DFT results

single O2 molecule in an interstitial position in low-density (4.75 g/cm³) amorphous InGaZnO4, vs. gas-phase O2, Fermi level set to the CB edge, site by a void, relaxed structure for q = 0: triplet O2, zero metal coordination on each O by HSE06 (relaxed in HSE06) (remark: a learned potential made the glass; not checked against measurements, and a related check on crystals missed; without dispersion; one site in one model; includes a lasting rearrangement of the glass) => formation energy (charge -2) -0.47 eV